Calculated properties

crystal  space group  case  theory  remark  result
Mg4HgS5  I-4  -  a fit to the RPA's screening (on r2SCAN's bands)  -  screening parameter μ 1.20 Å⁻¹
Sc3Te  Cmcm  (041) surface  r2SCAN meta-GGA  -  γ_surf 1.01 J m-2
Fe5Ni2  I4/mmm  -  r2SCAN meta-GGA  -  magnetic moment 2.18 Bohr magnetons per atom
rhombohedral LiCu3S3  R-3, No. 148  -  HSE06 hybrid DFT  -  calculated band-gap energy 0.00 eV
orthorhombic Y2Ir2Cu  Immm, No. 71  (001) facet  r2SCAN meta-GGA  -  γ_surf 1.47 J m-2
monoclinic ordered Al2CSe0.5S0.5  Pc, No. 7  -  r2SCAN meta-GGA  -  density 3.18 g/cc; energy relative to competing phases -10 meV atom⁻¹; atomisation energy per atom 5.04 eV/atom
cubic La3Cu3Bi4  I-43d, No. 220  -  the study of doping limits (r2SCAN, against HSE06's band edges)  -  n-type doping limit below the conduction band minimum 0.23 eV; p-type doping limit above the VBM -0.43 eV
trigonal Mg3Nb6O11  P-3m1, No. 164  (10-10) facet  r2SCAN+rVV10  -  γ_surf 1.98 J m-2
Li2Ga3SbO8  P4332  -  r2SCAN meta-GGA  -  shear modulus μ 77 GPa; Young's modulus (Y) 196 GPa
cubic HfRh3C  Pm-3m, No. 221  -  r2SCAN+rVV10  the magnetic order is undecided  magnetic moment 0.06 Bohr magnetons per atom
GaOF  Cmmm  ion: Na, by: interstitial, directions: 1  HSE06 (on a learned potential's structures, which DFT didn't relax again where its forces were small, with any size correction from that potential's own relaxations, and in HSE06's lattice)  -  sodium interstitial migration energy along the most favorable pathway (HSE06) 0.338 eV
triclinic NiGaO3  P-1, No. 2  neutral point defect Vac(O), under oxygen-rich conditions  r2SCAN meta-GGA  -  ΔEf 2.26 eV
orthorhombic ordered CdSe0.25S0.75  Pmn2_1, No. 31  -  r2SCAN meta-GGA  -  CBM effective mass 0.16 m₀
hexagonal Zr2NbB6  P6/mmm, No. 191  -  the RPA on formation and cohesion (on r2SCAN's orbitals)  from hcp Zr  RPA-calculated E_form -0.96 eV/atom
NiAgIn4  P4/nbm  slab: large  RPBE  +1.42 eV on another face  ΔE_H* − ΔE_CO* from RPBE 1.09 eV
tetragonal AgCd2AlSe4  I-42m, No. 121  -  HSE06 hybrid DFT  -  calculated band-gap energy 1.81 eV